Computed values

bare Ru(0001) as against amorphous SiO2 with 4.1 × 10¹⁴ OH/cm², initial uptake of bis(2,4-dimethylpentadienyl)ruthenium after the inhibitor acetic acid (100 Pa; a full layer wherever it stays), precursor pressure of 10 Pa; transition-state theory on r2SCAN+rVV10 (no better than guessing on published processes) (remark: this method missed its lab check on sticking probabilities; first steps on ideal surfaces, not a film's selectivity; one patch of a glass that a learned potential made; the slab has a lower form; this approach missed its lab check on selectivity; uptake on Ru(0001) is rough; uptake on SiO2 is rough); log10 of the ratio of the uptake rate on Ru(0001) to that on SiO2 at 150 °C: -35.8; log10 of the ratio of the uptake rate on Ru(0001) to that on SiO2 at 250 °C: -29.2